crystal & space group & method & N(E) within ~0.2 eV of EF [states/eV per atom] \\
\hline
NbRuSi₂ & P4/nmm & DFT (r2SCAN) & 0.581 \\
HfAu₄Si & Cmmm & hybrid DFT (HSE06) & 0.147 \\